Formula  Case  Theory  Electronic density of states near the Fermi level (within about 0.2 eV) [states/eV per atom]  Near-EF spin polarization [%]  Maximum atom-resolved spin moment [μB]
Y2RuCo  (110) film, about 7 Å thick, with Fe for the outermost Co  DFT (r2SCAN)  0.767  -32.44  2.843